According to r²SCAN, LaP<sub>5</sub> (P2<sub>1</sub>/m) has a shear modulus of 27.2 GPa, a Young's modulus of 68.9 GPa, a Poisson ratio of 0.26, a density of 3.67 g/cm³, a hydrostatic bulk modulus of 33.4 GPa and a universal anisotropy index of 3.9.
At the r²SCAN level, BaCuSe<sub>2</sub>O<sub>6</sub> (C2/c) shows a shear modulus of 17.2 GPa, a Young's modulus of 45.6 GPa, a Poisson ratio of 0.32, a density of 4.54 g/cm³, a hydrostatic bulk modulus of 35.6 GPa and a universal anisotropy index of 2.2.
At the r²SCAN level, ZnAgF<sub>3</sub> (R-3) shows a shear modulus of 10.7 GPa, a Young's modulus of 30.7 GPa, a Poisson ratio of 0.44, a density of 5.56 g/cm³, a hydrostatic bulk modulus of 80.8 GPa and a universal anisotropy index of 1.4.
According to r²SCAN, Ti2Pd2InSb (I-42d) has a shear modulus of 49.2 GPa, a Young's modulus of 131 GPa, a Poisson ratio of 0.33, a density of 7.69 g/cm³, a hydrostatic bulk modulus of 128 GPa and a universal anisotropy index of 0.23.
At the r²SCAN+rVV10 level, ThCeCa<sub>2</sub>P<sub>4</sub> (P2/m) shows a shear modulus of 45.8 GPa, a Young's modulus of 114 GPa, a Poisson ratio of 0.24, a density of 4.79 g/cm³, a hydrostatic bulk modulus of 73.0 GPa and a universal anisotropy index of 0.45.
At the r²SCAN level, AlCuTeS (I2<sub>1</sub>2<sub>1</sub>2<sub>1</sub>) shows a shear modulus of 30.6 GPa, a Young's modulus of 79.8 GPa, a Poisson ratio of 0.30, a density of 4.60 g/cm³, a hydrostatic bulk modulus of 67.2 GPa and a universal anisotropy index of 0.77.
At the r²SCAN level, Ba2GeSi3O10 (P21) shows a shear modulus of 33.3 GPa, a Young's modulus of 83.0 GPa, a Poisson ratio of 0.25, a density of 3.97 g/cm³, a hydrostatic bulk modulus of 53.7 GPa and a universal anisotropy index of 0.33.
According to r²SCAN, GaIn<sub>2</sub> (I4/mcm) has a shear modulus of 4.6 GPa, a Young's modulus of 13.4 GPa, a Poisson ratio of 0.45, a density of 6.96 g/cm³, a hydrostatic bulk modulus of 45.8 GPa and a universal anisotropy index of 0.14.
At the r²SCAN level, Sr2CuO2Cl (R-3m) shows a shear modulus of 20.6 GPa, a Young's modulus of 54.9 GPa, a Poisson ratio of 0.34, a density of 3.99 g/cm³, a hydrostatic bulk modulus of 55.5 GPa and a universal anisotropy index of 0.37.
According to r²SCAN, SnV<sub>4</sub>C<sub>2</sub>S (P-6m2) has a shear modulus of 92.7 GPa, a Young's modulus of 234 GPa, a Poisson ratio of 0.26, a density of 6.34 g/cm³, a hydrostatic bulk modulus of 163 GPa and a universal anisotropy index of 0.05.
According to r²SCAN, CuPtCa<sub>3</sub> (Pmmn) has a shear modulus of 11.0 GPa, a Young's modulus of 30.0 GPa, a Poisson ratio of 0.37, a density of 4.89 g/cm³, a hydrostatic bulk modulus of 34.3 GPa and a universal anisotropy index of 22.
According to r²SCAN+U, ScFeCu<sub>2</sub>O<sub>4</sub> (P-3m1) has a shear modulus of 49.6 GPa, a Young's modulus of 134 GPa, a Poisson ratio of 0.35, a density of 5.01 g/cm³, a hydrostatic bulk modulus of 145 GPa and a universal anisotropy index of 2.8.
At the r²SCAN level, Ni<sub>2</sub>NbB<sub>2</sub> (I4/mmm) shows a shear modulus of 177 GPa, a Young's modulus of 440 GPa, a Poisson ratio of 0.24, a density of 7.98 g/cm³, a hydrostatic bulk modulus of 284 GPa and a universal anisotropy index of 0.20.
According to r²SCAN, Pt<sub>2</sub>RuV (P4/mmm) has a shear modulus of 161 GPa, a Young's modulus of 403 GPa, a Poisson ratio of 0.25, a density of 15.8 g/cm³, a hydrostatic bulk modulus of 266 GPa and a universal anisotropy index of 0.39.
At the r²SCAN level, NbHfCAs (P-3m1) shows a shear modulus of 133 GPa, a Young's modulus of 326 GPa, a Poisson ratio of 0.23, a density of 9.91 g/cm³, a hydrostatic bulk modulus of 198 GPa and a universal anisotropy index of 0.26.
According to r²SCAN, WBa<sub>2</sub>N<sub>3</sub> (P-1) has a shear modulus of 31.8 GPa, a Young's modulus of 84.1 GPa, a Poisson ratio of 0.32, a density of 7.02 g/cm³, a hydrostatic bulk modulus of 77.3 GPa and a universal anisotropy index of 0.61.
According to r²SCAN, Ga<sub>2</sub>Mg<sub>3</sub>Sr (C2/m) has a shear modulus of 27.1 GPa, a Young's modulus of 66.9 GPa, a Poisson ratio of 0.23, a density of 3.44 g/cm³, a hydrostatic bulk modulus of 41.6 GPa and a universal anisotropy index of 0.45.
At the r²SCAN level, AlZnRh<sub>2</sub>Y<sub>2</sub> (Ibam) shows a shear modulus of 26.4 GPa, a Young's modulus of 72.8 GPa, a Poisson ratio of 0.38, a density of 6.84 g/cm³, a hydrostatic bulk modulus of 101 GPa and a universal anisotropy index of 0.43.
According to r²SCAN, InRhCa (Pnma) has a shear modulus of 24.5 GPa, a Young's modulus of 66.5 GPa, a Poisson ratio of 0.36, a density of 6.55 g/cm³, a hydrostatic bulk modulus of 76.1 GPa and a universal anisotropy index of 0.60.
At the r²SCAN+rVV10 level, HfPbTl<sub>2</sub>Se<sub>4</sub> (C2/c) shows a shear modulus of 23.8 GPa, a Young's modulus of 60.5 GPa, a Poisson ratio of 0.27, a density of 8.24 g/cm³, a hydrostatic bulk modulus of 43.9 GPa and a universal anisotropy index of 1.3.
According to r²SCAN+U, FeNa<sub>3</sub>O<sub>3</sub> (P2<sub>1</sub>/c) has a shear modulus of 33.0 GPa, a Young's modulus of 85.0 GPa, a Poisson ratio of 0.29, a density of 3.04 g/cm³, a hydrostatic bulk modulus of 66.5 GPa and a universal anisotropy index of 0.19.
At the r²SCAN level, Al<sub>19</sub>Co<sub>6</sub> (C2/m) shows a shear modulus of 71.4 GPa, a Young's modulus of 181 GPa, a Poisson ratio of 0.27, a density of 4.06 g/cm³, a hydrostatic bulk modulus of 128 GPa and a universal anisotropy index of 0.34.
According to r²SCAN+rVV10, GaAgBa<sub>4</sub> (P4/mmm) has a shear modulus of 9.7 GPa, a Young's modulus of 24.4 GPa, a Poisson ratio of 0.26, a density of 4.69 g/cm³, a hydrostatic bulk modulus of 16.4 GPa and a universal anisotropy index of 0.22.
According to r²SCAN, RhNbHf<sub>2</sub> (P4/mmm) has a shear modulus of 46.0 GPa, a Young's modulus of 126 GPa, a Poisson ratio of 0.37, a density of 12.4 g/cm³, a hydrostatic bulk modulus of 155 GPa and a universal anisotropy index of 3.5.